Computed values

- TiAl in P4/mmm, L10 structure, in tension along [100], other stresses relaxed: r²SCAN (remark: run without spin, though a magnetic state lies lower at the highest stress) spacing of the Ti-Ti neighbours stretched most by the load at 0% strain in tension 2.811 Å, spacing of the Ti-Ti neighbours stretched most by the load at 1% strain in tension 2.821 Å, spacing of the Ti-Ti neighbours stretched most by the load at 2.5% strain in tension 2.836 Å, spacing of the Ti-Ti neighbours stretched most by the load at 5% strain in tension 2.861 Å, spacing of the Ti-Ti neighbours stretched most by the load at 7.5% strain in tension 2.887 Å, spacing of the Ti-Ti neighbours stretched most by the load at 10% strain in tension 2.929 Å